Calculated properties

When titanium at the hafnium position neighboring nitrogen at the oxygen position in ordered Hf0.5Zr0.5O2 in Pc (polar orthorhombic phase, Hf and Zr in alternate (001) planes, charge 0, spin 1/2, on the O site with 2 Hf and 1 Zr at a mean 2.11 Å, about C1 symmetry, nucleus: O with 1 Hf at 2.05 Å, 1 Ti at 2.07 Å and 1 Zr at 2.16 Å, 2.62 Å from the atom with the most spin) is calculated with HSE (remark: this charge is never the stable one), the isotropic ¹⁷O HFCC is -9.34 MHz, the ¹⁷O anisotropic HFCC A_aniso (A∥ = A_iso + 2A_aniso) is -6.45 MHz, the Voronoi spin population of the atom is 0.036 electrons, the net s-electron spin within the atom's projector augmented-wave sphere is 0.001 electrons and the atomic p spin population ρ_p (PAW sphere) is 0.032 electrons. We ran GGA-PBEsol on a single W adatom on two layers of pseudomorphic Ir on Rh(111) (remark: the added element's arrangement is assumed) and found that its closest Ir separation at the energetically most favourable adsorption site is 2.34 angstrom, its adatom height at the lowest-energy site, relative to the outermost atom of the clean surface is 1.80 angstrom, its QTAIM (Bader) charge at the minimum-energy site is 0.80 e, its Hirshfeld spin moment (absolute value) of the adsorbed atom at its global-minimum adsorption site is 0.00 Bohr magnetons and its energy of the hcp hollow relative to the fcc hollow is -0.183 eV. We ran GGA-PBEsol on SrTiO3 in the perovskite structure with 4 Nd and 4 Al substituting for Sr and Ti, respectively, per 8 f.u. (one quasi-random cell, stress-free, space group Cc, pseudocubic axes a ≤ b ≤ c) (remark: not checked against measurements) and found that its length of lattice vector a is 3.802 angstrom, its b-axis length is 3.826 angstrom, its unit cell parameter c is 3.826 angstrom, its formula-unit volume is 55.67 Å3, its mean angle subtended at a shared anion by adjacent octahedral cations is 165.0 ° and its greatest deviation of any interaxial angle from 90° is 0.4 °. When a free-standing (0001) film of 7 cation layers cut from wurtzite (P63mc) ZnO (2×2 cell, with 2 × (OH⁻ added on the positive face and H⁺ added on the negative face), doped with 1 Ga for Zn and 1 N for O per 36 Å² cell, dopants in the middle layers) is calculated with r²SCAN+rVV10 (remark: not checked against measurements; sensitive to the arrangement of H; its sign can depend on which middle layer the dopants took), the ΔE_vac(doped) − ΔE_vac(undoped) with ΔE_vac taken as positive minus negative polar face is -0.23 eV. When gaseous SeH(NHtBu) (name: (tert-butylamido)hydridoselenium) is calculated with ωB97M-V//ωB97X-D3(BJ) (remark: the ion is at best metastable), the cation relaxation energy (E_relaxed − E_neutral geometry) is -1.15 eV. We ran RPBE//r²SCAN+rVV10 on the reaction 1/2 I2(g) → I(surface) on initially bare Pt(111), after adsorbing 7.5 I per nm² (0.80 nm² cell) (remark: r2SCAN+rVV10 missed its lab check; a rebuilt layer, which a real surface needn't reach; r2SCAN+rVV10's magnetism here may be an artefact) and found that its mean energy of reaction for raising the coverage from 5.0 per nm² to this value is -0.16 eV. When Ru on C's site in C in Fd-3m (charge +1, 1 unpaired electron, no free-carrier scattering) is calculated with r²SCAN + T-matrix and Boltzmann transport (remark: this method missed its lab check on dopants that give free carriers; leaves out scattering by the defect's spin or reorientation; rough, as its electronic state depends on the k-points; sensitive to a small gap between the defect's levels), the lattice contribution to the thermal conductivity at 300 K with 1 × 10¹⁷ defects per cm³ is 2310 W/(m K), the κ_L at 300 K with 1 × 10¹⁸ defects/cm³ is 2140 W/(m K), the lattice thermal conductivity at 300 K for a defect concentration of 1 × 10¹⁹ cm⁻³ is 1440 W/(m K) and the lattice thermal conductivity at 300 K for a defect concentration of 1 × 10²⁰ cm⁻³ is 471 W/(m K). We ran r²SCAN on silicon at the boron position neighboring beryllium at the boron position in zinc-blende BN (charge 0, atom: Be with 4 N at 1.62 to 1.66 Å, part of the defect) and found that its ground-state Bader charge of Be is 1.66 e. We ran r²SCAN+rVV10 on a surface Si atom (bonded to 2 Si and 4 Ti, and to Se of the adsorbate; level with the adsorbate-free surface's top heavy atom) beside reacted H2Se (split into HSe (on Si and Ti) and H (on Si and Ti)) on clean (001)-oriented C54 TiSi2 surface (coverage 0.64 per nm²) (remark: the thin slab distorts; the surface is metastable, as it has a lower form; other products may be lower) and found that its min. Si-Si bond distance is 2.54 angstrom, its maximum bond distance r_max(Si–Si) is 2.55 angstrom, its shortest Si–Ti bond length is 2.61 angstrom, its length of the longest silicon–titanium bond is 2.95 angstrom and its Si–Se bond length to the adsorbate is 2.52 angstrom. When Ge-substituted cubic BN (F-43m) ([Ge] = 5.3×10²¹ cm⁻³, 6.25% of N sites) (periodic array of neutral dopants, at the undoped r2SCAN lattice, site symmetry -43m, no spin-orbit coupling) is calculated with HSE06 on r²SCAN geometries (remark: not checked against measurements; another form is close in energy, and other methods may prefer it; its carriers are neither clearly free nor bound), the energy shift of the lowest minority-spin split CBM level relative to the undoped host is -0.090 eV, the spectral weight, lowest split CBM level (minority spin) is 29 %, the shift of the second-lowest minority-spin CBM-derived level upon doping is 0.193 eV and the share of the conduction-band-edge spectral weight in its second-lowest split component (minority spin) is 64 %. When the etch step (*O)3SiF + HF(g) → (*O)2SiF2 + *OH (HF breaking the Si-O back bond) on a-SiO2 (4.1 F/nm²) (at the Si that starts bonded to F at 1.56, O at 1.61, O at 1.62 and O at 1.64 Å, whose 1.64 Å bond breaks, 1.45 nm² cell) is calculated with rev-vdW-DF2//r²SCAN+rVV10 (remark: r2SCAN+rVV10 missed its lab check on barriers; one patch of a glass that a learned potential made; one site of one small amorphous model; the surface is metastable, as it has a lower form), the E(TS) − E(adsorbed reactants) is 1.16 eV, the TS energy relative to isolated reactants is 0.89 eV, the reverse barrier is 2.06 eV and the effective barrier (largest energy rise from an earlier to a later state along the pathway) is 1.16 eV. We ran RPBE on r²SCAN geometries on Si migration by the vacancy mechanism in Mo2C in Pbcn (on Mo's site, paired with a vacancy of Mo, axes a < c < b, rich limits set by the pure elements or spontaneous vacancies, ignoring other compounds) (remark: the same calculation in r2SCAN missed its lab check; diffusion in real samples may be far faster) and found that its Q with thermal equilibrium vacancies (Mo-rich limit) is 4.57 eV and its Q with thermal equilibrium vacancies (C-rich limit) is 4.29 eV.